Computed values

monoclinic (P21/c) Hf0.5Zr0.5O2 with Ga on 3.12% of the cation sites and P on 3.12% of the cation sites, stress-free, one quasi-random Hf15Zr15GaPO64 cell | r2SCAN+rVV10 | effective coordination of P atoms 4.0 | average first-shell bond length of P 1.557 Å | effective coordination of O atoms 3.2 | average first-shell bond length of O 2.086 Å
m-phase Hf0.5Zr0.5O2 (P21/c) containing aluminum at 3.12% and phosphorus at 3.12% of all cations, zero external stress, random alloy modelled by one Hf15Zr15AlPO64 SQS | r2SCAN+rVV10 | effective coordination of P atoms 4.0 | average first-shell bond length of P 1.557 Å | effective coordination of O atoms 3.2 | average first-shell bond length of O 2.082 Å